DFT results

Task: estimate the r²SCAN result for Li2ZrF6 (P-31m).
Answer: static dielectric constant 9.1